DFT results

## tetragonal Pt5InSi (space group P4/mmm)
DFT (r2SCAN) results
bulk modulus: 221 GPa

## YAgAuIn (space group F-43m)
DFT (r2SCAN) results
bulk modulus: 95 GPa

## CaNi2Al8 (space group Pbam)
DFT (r2SCAN) results
bulk modulus: 99 GPa

## orthorhombic La5Ni2Al3 (space group Cmcm)
DFT (r2SCAN) results
bulk modulus: 52 GPa

## monoclinic Sr2In2Bi2P (space group C2/m)
r²SCAN+rVV10 results
bulk modulus: 38 GPa

## orthorhombic TiCoIrPt (space group Pmmm)
DFT (r2SCAN) results
bulk modulus: 242 GPa

## monoclinic TlCu2IBr2 (space group P21/m)
r²SCAN+rVV10 results
bulk modulus: 21 GPa

## monoclinic Sr2Cu (space group C2/m)
r²SCAN+rVV10 results
bulk modulus: 17 GPa

## monoclinic BaPt2S4 (space group P21/m)
DFT (r2SCAN) results
bulk modulus: 56 GPa

## Sr6Mn5O15 (space group R32)
r²SCAN+U results
bulk modulus: 111 GPa

## tetragonal DyTi2Ga4 (space group I4/mmm)
DFT (r2SCAN) results
bulk modulus: 103 GPa

## AgNi2CoF8 (space group Cmmm)
r²SCAN+U results
bulk modulus: 112 GPa